Simulation summary

Calculations on an isolated pair of neutral Cu and Ge atoms (lowest electronic state found, relative to the separate atoms) with scalar-relativistic MP2 (remark: not checked against measurements) yield a pair interaction energy at an interatomic distance of 1.5 Å of 6.698 eV, a pair interaction energy at an interatomic distance of 1.6 Å of 3.072 eV, a pair interaction energy at an interatomic distance of 1.8 Å of -0.610 eV and a pair interaction energy at an interatomic distance of 2 Å of -1.878 eV.
With scalar-relativistic CCSD(T), we obtain for a neutral Mn atom interacting with a neutral Lu atom in vacuum (lowest electronic state found, relative to the separate atoms) (remark: not checked against measurements; less sure, as one determinant describes the pair poorly) a pair interaction energy at an interatomic distance of 1.6 Å of 7.020 eV and a pair interaction energy at an interatomic distance of 1.8 Å of 3.192 eV.
Calculations on a neutral Cu atom interacting with a neutral Ta atom in vacuum (lowest electronic state found, relative to the separate atoms) with scalar-relativistic r²SCAN (remark: not checked against measurements) yield a pair interaction energy at an interatomic distance of 0.35 Å of 7516.6 eV, a pair interaction energy at an interatomic distance of 0.4 Å of 5054.1 eV, a pair interaction energy at an interatomic distance of 0.45 Å of 3520.8 eV, a pair interaction energy at an interatomic distance of 0.5 Å of 2520.9 eV, a pair interaction energy at an interatomic distance of 0.6 Å of 1346.3 eV and a pair interaction energy at an interatomic distance of 0.7 Å of 727.5 eV.
Calculations on a neutral K atom interacting with a neutral W atom in vacuum (lowest electronic state found, relative to the separate atoms) with scalar-relativistic r²SCAN (remark: not checked against measurements; lacks spin-orbit coupling, which matters here) yield a pair interaction energy at an interatomic distance of 1 Å of 143.9 eV, a pair interaction energy at an interatomic distance of 1.1 Å of 93.48 eV, a pair interaction energy at an interatomic distance of 1.2 Å of 61.66 eV, a pair interaction energy at an interatomic distance of 1.3 Å of 41.21 eV, a pair interaction energy at an interatomic distance of 1.4 Å of 27.78 eV and a pair interaction energy at an interatomic distance of 1.5 Å of 18.88 eV.
With scalar-relativistic r²SCAN, we obtain for a neutral Li atom interacting with a neutral Fe atom in vacuum (lowest electronic state found, relative to the separate atoms) (remark: not checked against measurements) a pair interaction energy at an interatomic distance of 0.07 Å of 9739.1 eV, a pair interaction energy at an interatomic distance of 0.1 Å of 5734.4 eV, a pair interaction energy at an interatomic distance of 0.125 Å of 4027.8 eV, a pair interaction energy at an interatomic distance of 0.15 Å of 2968.8 eV, a pair interaction energy at an interatomic distance of 0.2 Å of 1744.4 eV and a pair interaction energy at an interatomic distance of 0.25 Å of 1085.9 eV.
With scalar-relativistic ωB97M-V, we obtain for a neutral Ca atom interacting with a neutral Pd atom in vacuum (lowest electronic state found, relative to the separate atoms) (remark: not checked against measurements) a pair interaction energy at an interatomic distance of 0.25 Å of 9573.2 eV, a pair interaction energy at an interatomic distance of 0.3 Å of 6389.3 eV, a pair interaction energy at an interatomic distance of 0.35 Å of 4312.6 eV, a pair interaction energy at an interatomic distance of 0.4 Å of 3010.0 eV, a pair interaction energy at an interatomic distance of 0.45 Å of 2172.0 eV and a pair interaction energy at an interatomic distance of 0.5 Å of 1606.8 eV.
With scalar-relativistic PBE0, we obtain for an isolated pair of neutral Na and Ir atoms (lowest electronic state found, relative to the separate atoms) (remark: not checked against measurements) a pair interaction energy at an interatomic distance of 0.25 Å of 8063.4 eV, a pair interaction energy at an interatomic distance of 0.3 Å of 5139.5 eV, a pair interaction energy at an interatomic distance of 0.35 Å of 3438.7 eV, a pair interaction energy at an interatomic distance of 0.4 Å of 2395.8 eV, a pair interaction energy at an interatomic distance of 0.45 Å of 1714.8 eV and a pair interaction energy at an interatomic distance of 0.5 Å of 1245.2 eV.
With scalar-relativistic CCSD(T), we obtain for a neutral He atom interacting with a neutral Au atom in vacuum (lowest electronic state found, relative to the separate atoms) (remark: not checked against measurements) a pair interaction energy at an interatomic distance of 1.4 Å of 3.212 eV, a pair interaction energy at an interatomic distance of 1.5 Å of 2.194 eV, a pair interaction energy at an interatomic distance of 1.6 Å of 1.559 eV, a pair interaction energy at an interatomic distance of 1.8 Å of 0.865 eV, a pair interaction energy at an interatomic distance of 2 Å of 0.508 eV and a pair interaction energy at an interatomic distance of 2.2 Å of 0.296 eV.
With scalar-relativistic MP2, we obtain for a pair of neutral Pt atoms in vacuum (lowest electronic state found, relative to the separate atoms) (remark: not checked against measurements) a pair interaction energy at an interatomic distance of 0.45 Å of 7965.5 eV, a pair interaction energy at an interatomic distance of 1 Å of 329.4 eV and a pair interaction energy at an interatomic distance of 1.1 Å of 203.3 eV.
Calculations on a neutral Ni atom interacting with a neutral Ga atom in vacuum (lowest electronic state found, relative to the separate atoms) with scalar-relativistic PBE0 (remark: not checked against measurements) yield a pair interaction energy at an interatomic distance of 0.25 Å of 9028.1 eV, a pair interaction energy at an interatomic distance of 0.3 Å of 5876.4 eV, a pair interaction energy at an interatomic distance of 0.35 Å of 4006.6 eV, a pair interaction energy at an interatomic distance of 0.4 Å of 2689.9 eV, a pair interaction energy at an interatomic distance of 0.45 Å of 1857.0 eV and a pair interaction energy at an interatomic distance of 0.5 Å of 1323.3 eV.
With scalar-relativistic r²SCAN, we obtain for a neutral H atom interacting with a neutral Ag atom in vacuum (lowest electronic state found, relative to the separate atoms) (remark: not checked against measurements) a pair interaction energy at an interatomic distance of 0.25 Å of 616.0 eV, a pair interaction energy at an interatomic distance of 0.3 Å of 420.4 eV, a pair interaction energy at an interatomic distance of 0.35 Å of 292.7 eV, a pair interaction energy at an interatomic distance of 0.4 Å of 206.1 eV, a pair interaction energy at an interatomic distance of 0.45 Å of 146.7 eV and a pair interaction energy at an interatomic distance of 0.5 Å of 105.6 eV.
With scalar-relativistic ωB97M-V, we obtain for a neutral S atom interacting with a neutral Cs atom in vacuum (lowest electronic state found, relative to the separate atoms) (remark: not checked against measurements) a pair interaction energy at an interatomic distance of 1.2 Å of 80.19 eV, a pair interaction energy at an interatomic distance of 1.3 Å of 53.97 eV, a pair interaction energy at an interatomic distance of 1.4 Å of 35.85 eV, a pair interaction energy at an interatomic distance of 1.5 Å of 23.65 eV, a pair interaction energy at an interatomic distance of 1.6 Å of 15.47 eV and a pair interaction energy at an interatomic distance of 1.8 Å of 6.034 eV.